DFT results

| Formula | Space group | Functional | Lowest optical phonon at the zone centre (negative if imaginary) [cm⁻¹] |
|---|---|---|---|
| Zr2Ir3Cd2 | R-3m | PET-OMat-S (machine-learned potential) | 64.60 |
| orthorhombic ordered MgS0.25Se0.75 | Pmmm, #47 | DFT-r2SCAN | 90.50 |